- monoclinic PtTaTe4 (P2/m): DFT-LDA density of states within about 0.2 eV of the Fermi level 0.609 states/eV per atom
- tetragonal AlSc4YN6 (P4mm), +1% isotropic strain within the (001) plane: DFT (PBEsol) lattice constant a 3.221 Å, lattice constant c 13.35 Å, density 4.555 g/cm³, mean distance to the nearest neighbour 2.140 Å, shortest distance from Sc to its first shell of neighbours 2.051 Å, longest distance from Sc to its first shell of neighbours 2.278 Å